Computed values

| crystal | system | method | remark | result |
|---|---|---|---|---|
| the aqueous cleavage of the Si-O bond of SiF3-OSiH3 (a cluster model of SiO2) by HF2⁻ | 4 further explicit waters, etchant at 1 mol/L, associative path | ωB97M-V/SMD//B3LYP-D4 | this method missed its lab check; the change with temperature is unreliable | largest free energy barrier at 80 °C measured from the reactants or any preceding on- or off-pathway minimum 34.5 kJ/mol; log10 of the Eyring rate constant per bond (s⁻¹) at 80 °C and 1 M etchant 7.8 |
| Al–N bond cleavage in AlF$_{2}$(H$_{2}$O)-NHAl(OH)$_{2}$(H$_{2}$O) (a cluster model of AlN) by HF in aqueous solution | 1 M etchant, 3 more waters treated explicitly, bond from the metal to the incoming group forms first | ωB97M-V/SMD//B3LYP-D4 | this method missed its lab check; the change with temperature is unreliable; the metal has fewer neighbors than in many solids, so may react far more easily than its film; the metal may hold too few waters; ωB97M-V's barriers on metals are below measured ones; forms with a further bridge, which can be much lower, were left out | activation free energy at 80 °C (largest rise from the reactants or any earlier minimum) 45.7 kJ/mol; log10 of the Eyring rate constant per bond (s⁻¹) at 80 °C and 1 M etchant 6.1 |
| aqueous Si–H oxidation of Si(OH)$_{3}$-H with H$_{2}$SO$_{5}$ as the oxidant | 3 extra explicit H2O, preassociated etchant at 1 mol/L, multistep oxidation | ωB97M-V/SMD//B3LYP-D4 | this method missed its lab check; the change with temperature is unreliable | activation free energy at 80 °C (largest rise from the reactants or any earlier minimum) 110.3 kJ/mol; log10 k (Eyring, per bond, k in s⁻¹, 80 °C, 1 M preassociated etchant) -3.4; activation free energy at 130 °C (largest rise from the reactants or any earlier minimum) 119.6 kJ/mol; log10 k (Eyring, per bond, k in s⁻¹, 130 °C, 1 M preassociated etchant) -2.6 |
| the aqueous cleavage of the In-P bond of In(OH)2(H2O)-PH2 (a cluster model of InP) by OH⁻ | no further explicit waters, etchant at 1 mol/L, hydrolysis | ωB97M-V/SMD//B3LYP-D4 | this method missed its lab check; the change with temperature is unreliable; the metal has fewer neighbors than in many solids, so may react far more easily than its film; the metal may hold too few waters; with so few waters the barrier may be far off; ωB97M-V's barriers on metals are below measured ones | activation free energy at 80 °C (largest rise from the reactants or any earlier minimum) 105.1 kJ/mol; log10 of the Eyring rate constant per bond (s⁻¹) at 80 °C and 1 M etchant -2.7 |
| the aqueous cleavage of the Hf-O bond of HfF3-OHf(OH)3 (a cluster model of HfO2) by HCl | 3 further explicit waters, etchant at 1 mol/L, its parts already together, a path on which the metal first binds the new group | ωB97M-V/SMD//B3LYP-D4 | this method missed its lab check; the change with temperature is unreliable; the metal has fewer neighbors than in many solids, so may react far more easily than its film; the metal may hold too few waters; ωB97M-V's barriers on metals are below measured ones; forms with a further bridge, which can be much lower, were left out | activation free energy at 80 °C (largest rise from the reactants or any earlier minimum) 66.1 kJ/mol; log10 k (Eyring, per bond, k in s⁻¹, 80 °C, 1 M preassociated etchant) 3.1 |
| the aqueous cleavage of the Si-O bond of Si(OH)3-OC2H5 (a cluster model of deposited SiO2) by water | 3 further explicit waters, in pure water, associative path | ωB97M-V/SMD//B3LYP-D4 | this method missed its lab check; the change with temperature is unreliable | activation free energy at 80 °C (largest rise from the reactants or any earlier minimum) 105.2 kJ/mol; log10 of the pseudo-first-order Eyring rate constant per bond in s⁻¹ at 80 °C in pure water -2.7; activation free energy at 160 °C (largest rise from the reactants or any earlier minimum) 121.5 kJ/mol; log10 of the pseudo-first-order Eyring rate constant per bond in s⁻¹ at 160 °C in pure water -1.7 |
| acetic-acid-assisted wet-etch step in which water cleaves the Si-O bond of SiF$_{3}$-OSiH$_{3}$, a cluster representing SiO$_{2}$ | explicit solvation by 3 further H2O, 1 mol dm⁻³ etchant, by an associative mechanism | ωB97M-V/SMD//B3LYP-D4 | this method missed its lab check; the change with temperature is unreliable | activation free energy at 80 °C (largest rise from the reactants or any earlier minimum) 39.2 kJ/mol; log10 of the Eyring rate constant per bond (s⁻¹) at 80 °C and 1 M etchant 7.1 |
| hydrolytic cleavage of the molybdenum–oxygen bond of the MoO$_{3}$ model compound MoO$_{2}$(OH)-OMoO$_{2}$OH by H$_{3}$O⁺ in aqueous acid | no further explicit waters, etchant at 1 mol/L, hydrolysis | ωB97M-V/SMD//B3LYP-D4 | this method missed its lab check; the change with temperature is unreliable; rough, as its top isn't a saddle; the metal has fewer neighbors than in many solids, so may react far more easily than its film; the metal may hold too few waters; with so few waters the barrier may be far off; ωB97M-V's barriers on metals are below measured ones; forms with a further bridge, which can be much lower, were left out | activation free energy at 80 °C (largest rise from the reactants or any earlier minimum) 51.4 kJ/mol; log10 of the Eyring rate constant per bond (s⁻¹) at 80 °C and 1 M etchant 5.3; activation free energy at 160 °C (largest rise from the reactants or any earlier minimum) 62.4 kJ/mol; log10 of the Eyring rate constant per bond (s⁻¹) at 160 °C and 1 M etchant 5.4 |
| wet-chemical oxidation by H$_{2}$SO$_{5}$ of the Si-C bond of Si(OH)$_{2}$F-CH$_{2}$SiH$_{3}$, a molecular cluster representing SiC or SiCO, in water | 3 extra explicit H2O, preassociated etchant at 1 mol/L, multistep oxidation | ωB97M-V/SMD//B3LYP-D4 | this method missed its lab check; the change with temperature is unreliable; probably too high, as this functional overestimates saddles with a long O-O bond | activation free energy at 80 °C (largest rise from the reactants or any earlier minimum) 153.0 kJ/mol; log10 k (Eyring, per bond, k in s⁻¹, 80 °C, 1 M preassociated etchant) -9.8; activation free energy at 130 °C (largest rise from the reactants or any earlier minimum) 163.9 kJ/mol; log10 k (Eyring, per bond, k in s⁻¹, 130 °C, 1 M preassociated etchant) -8.3 |
| hydrolytic cleavage of the indium–phosphorus bond of the InP model compound In(OH)$_{2}$(H$_{2}$O)-PH$_{2}$ by H$_{3}$O⁺ in aqueous acid | hydrolytic pathway, 1 M etchant, 6 added explicit waters | ωB97M-V/SMD//B3LYP-D4 | this method missed its lab check; the change with temperature is unreliable; the metal has fewer neighbors than in many solids, so may react far more easily than its film; the metal may hold too few waters; ωB97M-V's barriers on metals are below measured ones | activation free energy at 80 °C (largest rise from the reactants or any earlier minimum) 89.0 kJ/mol; log10 of the Eyring rate constant per bond (s⁻¹) at 80 °C and 1 M etchant -0.3; activation free energy at 160 °C (largest rise from the reactants or any earlier minimum) 90.6 kJ/mol; log10 of the Eyring rate constant per bond (s⁻¹) at 160 °C and 1 M etchant 2.0 |
| H$_{3}$PO$_{4}$-assisted hydrolysis of the Si–H bond of the silicon cluster model SiH$_{2}$(SiH$_{3}$)-H in aqueous solution | 3 extra explicit H2O, [etchant] = 1 M, direct route, no adduct | ωB97M-V/SMD//B3LYP-D4 | this method missed its lab check; the change with temperature is unreliable | activation free energy at 80 °C (largest rise from the reactants or any earlier minimum) 146.2 kJ/mol; log10 of the Eyring rate constant per bond (s⁻¹) at 80 °C and 1 M etchant -8.8; activation free energy at 160 °C (largest rise from the reactants or any earlier minimum) 161.2 kJ/mol; log10 of the Eyring rate constant per bond (s⁻¹) at 160 °C and 1 M etchant -6.5 |
| hydrolytic cleavage of the indium–oxygen bond of the In$_{2}$O$_{3}$ model compound InCl$_{2}$(H$_{2}$O)-OIn(OH)$_{2}$(H$_{2}$O) by H$_{3}$O⁺ in aqueous acid | hydrolytic pathway, 1 M etchant, 3 added explicit waters | ωB97M-V/SMD//B3LYP-D4 | this method missed its lab check; the change with temperature is unreliable; the metal has fewer neighbors than in many solids, so may react far more easily than its film; the metal may hold too few waters; ωB97M-V's barriers on metals are below measured ones; forms with a further bridge, which can be much lower, were left out | activation free energy at 80 °C (largest rise from the reactants or any earlier minimum) 43.6 kJ/mol; log10 of the Eyring rate constant per bond (s⁻¹) at 80 °C and 1 M etchant 6.4; activation free energy at 160 °C (largest rise from the reactants or any earlier minimum) 45.8 kJ/mol; log10 of the Eyring rate constant per bond (s⁻¹) at 160 °C and 1 M etchant 7.4 |
| the aqueous cleavage of the Si-N bond of Si(OH)3-NHSi(OH)3 (a cluster model of silicon nitride) by water (helped by NH3) | 3 further explicit waters, etchant at 1 mol/L, associative path | ωB97M-V/SMD//B3LYP-D4 | this method missed its lab check; the change with temperature is unreliable; ωB97M-V's Si-N barriers are far below those from measured etch rates | activation free energy at 80 °C (largest rise from the reactants or any earlier minimum) 73.0 kJ/mol; log10 of the Eyring rate constant per bond (s⁻¹) at 80 °C and 1 M etchant 2.1 |
| aqueous-phase Hf–N bond scission by F⁻ in the model cluster HfF$_{3}$-NHHf(OH)$_{3}$ for the oxidised surface of hafnium nitride | 1 M etchant, 3 more waters treated explicitly, bond from the metal to the incoming group forms first | ωB97M-V/SMD//B3LYP-D4 | this method missed its lab check; the change with temperature is unreliable; the metal has fewer neighbors than in many solids, so may react far more easily than its film; the metal may hold too few waters; ωB97M-V's barriers on metals are below measured ones; forms with a further bridge, which can be much lower, were left out | activation free energy at 80 °C (largest rise from the reactants or any earlier minimum) 99.3 kJ/mol; log10 of the Eyring rate constant per bond (s⁻¹) at 80 °C and 1 M etchant -1.8 |
| the aqueous cleavage of the Si-O bond of Si(OH)2F-OH by water (helped by H3PO4) | 3 further explicit waters, etchant at 1 mol/L, associative path | ωB97M-V/SMD//B3LYP-D4 | this method missed its lab check; the change with temperature is unreliable | activation free energy at 80 °C (largest rise from the reactants or any earlier minimum) 68.9 kJ/mol; log10 of the Eyring rate constant per bond (s⁻¹) at 80 °C and 1 M etchant 2.7; activation free energy at 160 °C (largest rise from the reactants or any earlier minimum) 88.0 kJ/mol; log10 of the Eyring rate constant per bond (s⁻¹) at 160 °C and 1 M etchant 2.3 |
| Si(GeH$_{3}$)$_{3}$-H + H$_{2}$O$_{2}$ + F⁻ in water, oxidation at the Si-H bond (cluster model of SiGe) | 3 extra explicit H2O, preassociated etchant at 1 mol/L, multistep oxidation | ωB97M-V/SMD//B3LYP-D4 | this method missed its lab check; the change with temperature is unreliable | activation free energy at 80 °C (largest rise from the reactants or any earlier minimum) 142.0 kJ/mol; log10 k (Eyring, per bond, k in s⁻¹, 80 °C, 1 M preassociated etchant) -8.1 |
| aqueous cleavage of the Ge-Ge bond of Ge(OH)2-Ge on an edge of a ten-atom cage cut from germanium and capped with H, as on a (100) face (a cluster model of germanium) by HF2⁻ | explicit solvation by 3 further H2O, 1 mol dm⁻³ etchant, by an associative mechanism | ωB97M-V/SMD//B3LYP-D4 | this method missed its lab check; the change with temperature is unreliable; ωB97M-V's barriers for Ge and SiGe are far above those from measured etch rates | activation free energy at 80 °C (largest rise from the reactants or any earlier minimum) 127.0 kJ/mol; log10 of the Eyring rate constant per bond (s⁻¹) at 80 °C and 1 M etchant -5.9 |
| Ge–O bond cleavage in Ge(OH)$_{3}$-OSiH$_{3}$ (a cluster model of SiGe oxide) by aqueous HF$_{2}$⁻ | explicit solvation by 6 further H2O, 1 mol dm⁻³ etchant, by an associative mechanism | ωB97M-V/SMD//B3LYP-D4 | this method missed its lab check; the change with temperature is unreliable | activation free energy at 80 °C (largest rise from the reactants or any earlier minimum) 50.4 kJ/mol; log10 of the Eyring rate constant per bond (s⁻¹) at 80 °C and 1 M etchant 5.4 |
| aqueous GeH$_{2}$(SiH$_{3}$)-SiH$_{3}$ + F⁻ reaction (Ge–Si cleavage, SiGe cluster model) | 2 extra explicit H2O, [etchant] = 1 M, direct route, no adduct | ωB97M-V/SMD//B3LYP-D4 | this method missed its lab check; the change with temperature is unreliable; ωB97M-V's barriers for Ge and SiGe are far above those from measured etch rates | activation free energy at 80 °C (largest rise from the reactants or any earlier minimum) 161.1 kJ/mol; log10 of the Eyring rate constant per bond (s⁻¹) at 80 °C and 1 M etchant -11.0 |
| aqueous cleavage of the Si-O bond of Si(CH3)2-O in the ring Si(CH3)2O(SiH2O) (a cluster model of a low-k organosilicate) by HF with H3O⁺ | 3 additional explicit water molecules, 1 M preassociated etchant, associative pathway | ωB97M-V/SMD//B3LYP-D4 | this method missed its lab check; the change with temperature is unreliable | activation free energy at 80 °C (largest rise from the reactants or any earlier minimum) 46.7 kJ/mol; log10 k (Eyring, per bond, k in s⁻¹, 80 °C, 1 M preassociated etchant) 6.0 |
| the aqueous cleavage of the Si-O bond of Si(OSiH3)3-OSiH3 (a cluster model of SiO2) by F⁻ with NH4⁺ | 3 further explicit waters, etchant at 1 mol/L, its parts already together, associative path | ωB97M-V/SMD//B3LYP-D4 | this method missed its lab check; the change with temperature is unreliable | activation free energy at 80 °C (largest rise from the reactants or any earlier minimum) 90.7 kJ/mol; log10 k (Eyring, per bond, k in s⁻¹, 80 °C, 1 M preassociated etchant) -0.6 |